DFT results

crystal  method  remark  log10 of the rate constant for desorption in s⁻¹ at 200 °C  log10 of the rate constant for desorption in s⁻¹ at 300 °C  log10 of the rate constant for desorption in s⁻¹ at 400 °C
Mo(C₆H₆)(CO)₃* on Mo(110)  detailed balance with unit sticking on rev-vdW-DF2  this method missed its lab check on binding energies  -36.5  -26.6  -19.6
adsorbed cyclo-CH₂CH₂CH₂CHCH on the (10-15) surface of ruthenium  detailed balance with unit sticking on rev-vdW-DF2  this method missed its lab check on binding energies  -3.2  0.4  2.9
cyclo[C(CH2)CHCHCHCH] adsorbed on Ir(211)  detailed balance with unit sticking on optB88-vdW//rev-vdW-DF2  the same calculation in rev-vdW-DF2 missed its lab check on binding energies  -21.6  -14.5  -9.6
MoOCl₂ on Si-terminated tetragonal MoSi₂(112)  detailed balance with unit sticking on optB88-vdW//rev-vdW-DF2  the same calculation in rev-vdW-DF2 missed its lab check on binding energies; some starts fell apart, so it may be short-lived  -22.6  -15.4  -10.4